DFT results

compound & space group & system & functional & result & expt. \\
\hline
trigonal AlAs$_3$In$_2$ & P$\bar{3}$m1 & - & PET-MAD-S 1.6 (machine-learned potential) & lowest zone-centre optic mode frequency (negative when imaginary) 52.69 1/cm & - \\
tetragonal K$_2$S$_4$SnSr & I$\bar{4}$2m & (001) biaxial strain, ε = -3% & r2SCAN+D3(BJ) & lowest zone-centre optic mode frequency (negative when imaginary) 77.00 1/cm; mean clamped-ion dielectric constant 4.487; static refractive index n(0) averaged over directions 2.118; n$_e$ − n$_o$ 0.070 & - \\
monoclinic Ba$_2$CI$_2$N$_2$ & C2/m & - & DFT (PBEsol) & lowest zone-centre optic mode frequency (negative when imaginary) 54.11 1/cm; directionally averaged lattice thermal conductivity κ$_L$ at room temperature 1.040 W/m-K; κ$_l$,avg (300 K, no isotope scattering) 1.039 W/m-K; mean clamped-ion dielectric constant 3.941; static refractive index n(0) averaged over directions 1.985 & - \\
monoclinic Pb$_5$SrTe$_6$ & C2/m & - & PET-OMat-S (machine-learned potential) & lowest zone-centre optic mode frequency (negative when imaginary) 20.66 1/cm & - \\
tetragonal InLu$_2$Zr & P4/mmm & - & DFT (PBEsol) & lowest zone-centre optic mode frequency (negative when imaginary) 80.18 1/cm & - \\
tetragonal N$_3$Ti$_2$Y & I4/mmm & - & DFT (PBEsol) & lowest zone-centre optic mode frequency (negative when imaginary) 193.0 1/cm & - \\
As4Se3 & R-3m & at 1.5 GPa & r2SCAN+D3(BJ) & lowest zone-centre optic mode frequency (negative when imaginary) 31.30 1/cm & - \\
BaO2 & Immm & - & optB88-vdW & lowest zone-centre optic mode frequency (negative when imaginary) 139.2 1/cm & - \\
orthorhombic AgCl$_4$H$_2$Rb & I222 & lattice fixed to that of RbAgH$_2$Br$_4$ & DFT (PBEsol) & lowest zone-centre optic mode frequency (negative when imaginary) -31.86 1/cm; mean clamped-ion dielectric constant 2.637; static refractive index n(0) averaged over directions 1.624 & - \\
orthorhombic dimagnesium silicate & Cmc2$_1$ & (001) biaxial strain, ε$_∥$ = +2.4%, ε$_⊥$ = 0 & DFT (PBEsol) & lowest zone-centre optic mode frequency (negative when imaginary) 89.00 1/cm; mean clamped-ion dielectric constant 3.375; static refractive index n(0) averaged over directions 1.837 & unstrained Mg2SiO4 (forsterite): refractive index = 1.67 (at 589 nm, single value for birefringent crystal) \\
tetragonal Cu$_4$Zn$_5$ & I4/mmm & lattice fixed to that of Au$_5$Cu$_4$ & MACE-MPA-0 (machine-learned potential) & lowest zone-centre optic mode frequency (negative when imaginary) 28.42 1/cm & - \\
Na2BaSiS4 & I-42m & - & DFT (r2SCAN) & lowest zone-centre optic mode frequency (negative when imaginary) 84.41 1/cm; mean clamped-ion dielectric constant 3.953; static refractive index n(0) averaged over directions 1.988; n$_e$ − n$_o$ 0.057 & - \\
trigonal C$_4$SiTi$_2$V & P3m1 & - & DFT (r2SCAN) & lowest zone-centre optic mode frequency (negative when imaginary) 97.42 1/cm & - \\
monoclinic AlGa$_2$InP$_4$ & Cm & - & DFT (PBEsol) & lowest zone-centre optic mode frequency (negative when imaginary) 64.69 1/cm; mean clamped-ion dielectric constant 10.16; static refractive index n(0) averaged over directions 3.187 & - \\
Nb2BC & Amm2 & - & DFT (r2SCAN) & lowest zone-centre optic mode frequency (negative when imaginary) 111.4 1/cm & - \\
RuIrGe2 & Pmc21 & - & DFT (PBEsol) & lowest zone-centre optic mode frequency (negative when imaginary) 95.00 1/cm; EPC constant λ 0.379; electron mean free path (EMFP) at room temperature 4.711 nm & - \\
trigonal AsCl$_6$MgRb & P312 & - & PET-OMAD-S (machine-learned potential) & lowest zone-centre optic mode frequency (negative when imaginary) 48.30 1/cm & - \\
rhombohedral Ag$_2$InSb$_2$Sn & R3m & uniaxial [0001] strain of -2.25%, laterally clamped & DFT (PBEsol) & lowest zone-centre optic mode frequency (negative when imaginary) 35.24 1/cm & - \\
monoclinic Hg$_4$S$_3$Te & Cm & - & Stillinger-Weber (force field) & lowest zone-centre optic mode frequency (negative when imaginary) 46.13 1/cm & - \\
trigonal NaS$_2$Sc & P$\bar{3}$m1 & - & PET-OMat-S+D3(BJ) (machine-learned potential) & lowest zone-centre optic mode frequency (negative when imaginary) 130.5 1/cm; directionally averaged lattice thermal conductivity κ$_L$ at room temperature 7.105 W/m-K; lattice thermal conductivity κ$_⊥$ (normal to c) at room temperature 8.904 W/m-K; c-axis lattice thermal conductivity at room temperature 3.506 W/m-K; κ$_l$,avg (300 K, no isotope scattering) 7.130 W/m-K & - \\
L21 AlCo$_2$Fe & - & uniaxial [001] strain of -1.2% & DFT (r2SCAN) & lowest zone-centre optic mode frequency (negative when imaginary) 255.4 1/cm & - \\
tetragonal GeMgRb$_2$Te$_4$ & I$\bar{4}$2m & - & DFT (PBEsol) & lowest zone-centre optic mode frequency (negative when imaginary) 44.03 1/cm & - \\
monoclinic CdGaInSe$_2$Te$_2$ & C2 & under an applied pressure of 2 GPa & DFT (PBEsol) & lowest zone-centre optic mode frequency (negative when imaginary) 47.53 1/cm & - \\
D022 TaNi3 & I4/mmm & +2.4% biaxial strain in the (100) plane, other dimensions held & DFT (r2SCAN) & lowest zone-centre optic mode frequency (negative when imaginary) 148.5 1/cm & - \\